{"compound": "bare TiN(100) surface", "system": "MoCl5 adsorbed on a full inhibitor layer of octylphosphonic acid (bound by OctPO3H2 → PC8H18O3* + ½ H2; 5.0 per nm²), surface cell area 1.78 nm²", "method": "transition-state theory on r²SCAN+rVV10", "remark": "not checked against measurements; the adsorbed precursor is ionized, so this holds only at about one per cell; with estimated vibrations", "k_B T² d ln k_des/dT for molecular desorption at 400 °C [eV]": 1.11, "log10 of the prefactor of molecular desorption in s⁻¹ at 400 °C": 16.8, "log10 of the rate constant for non-dissociative desorption in s⁻¹ at 250 °C": 6.2, "log10 of the rate constant for non-dissociative desorption in s⁻¹ at 400 °C": 8.6, "log10 of the rate constant for non-dissociative desorption in s⁻¹ at 550 °C": 10.1}
{"compound": "amorphous HfO2 with 6.7 OH/nm²", "system": "HfCl4 adsorbed on a full inhibitor layer of benzotriazole (bound by benzotriazole + OH* → C6H4N3* + H2O; 4.2 per nm²), less one molecule per cell,, surface cell area 1.19 nm²", "method": "transition-state theory on HSE06-D3(BJ)//r²SCAN+rVV10", "remark": "not checked against measurements; it binds more strongly between the inhibitors; one patch of a glass that a learned potential made; rates may be too high at low temperature; with estimated vibrations", "k_B T² d ln k_des/dT for molecular desorption at 250 °C [eV]": 1.10, "log10 of the rate constant for non-dissociative desorption in s⁻¹ at 150 °C": 5.8, "log10 of the rate constant for non-dissociative desorption in s⁻¹ at 250 °C": 8.3, "log10 of the rate constant for non-dissociative desorption in s⁻¹ at 350 °C": 10.0}
{"compound": "bare W(110)", "system": "HfCl4 adsorbed on a full inhibitor layer of phenol (bound by phenol → C6H5O* + ½ H2; 2.7 per nm²), less one molecule per cell,, 1.48 nm² cell", "method": "transition-state theory on r²SCAN+rVV10", "remark": "not checked against measurements; with estimated vibrations", "k_B T² d ln k_des/dT for molecular desorption at 250 °C [eV]": 2.67, "log10 of the prefactor of molecular desorption in s⁻¹ at 250 °C": 18.3, "log10 of the rate constant for non-dissociative desorption in s⁻¹ at 150 °C": -13.4, "log10 of the rate constant for non-dissociative desorption in s⁻¹ at 250 °C": -7.4, "log10 of the rate constant for non-dissociative desorption in s⁻¹ at 350 °C": -3.3}
{"compound": "methylated a-SiO2 (SiOCH model) with 2.8 Si-CH3 and 1.4 OH per nm²", "system": "bis(N,N'-diisopropylacetamidinato)cobalt adsorbed, surface cell area 1.45 nm²", "method": "transition-state theory on ωB97M-V//r²SCAN+rVV10", "remark": "not checked against measurements; one patch of a glass that a learned potential made; the slab may have a lower form", "k_B T² d ln k_des/dT for molecular desorption at 250 °C [eV]": 1.08, "log10 of the rate constant for non-dissociative desorption in s⁻¹ at 150 °C": 7.3, "log10 of the rate constant for non-dissociative desorption in s⁻¹ at 250 °C": 9.8, "log10 of the rate constant for non-dissociative desorption in s⁻¹ at 350 °C": 11.4, "log10 of the rate constant for non-dissociative desorption in s⁻¹ at 450 °C": 12.6}
{"compound": "clean Ru(0001)", "system": "bis(hexafluoroacetylacetonato)copper adsorbed on a full inhibitor layer of aniline (bound by aniline → C6H6N* + ½ H2; 1.9 per nm²), surface cell area 1.57 nm²", "method": "transition-state theory on optB88-vdW//r²SCAN+rVV10", "remark": "not checked against measurements; with estimated vibrations", "k_B T² d ln k_des/dT for molecular desorption at 250 °C [eV]": 2.62, "log10 of the rate constant for non-dissociative desorption in s⁻¹ at 150 °C": -9.9, "log10 of the rate constant for non-dissociative desorption in s⁻¹ at 250 °C": -3.9, "log10 of the rate constant for non-dissociative desorption in s⁻¹ at 350 °C": 0.2}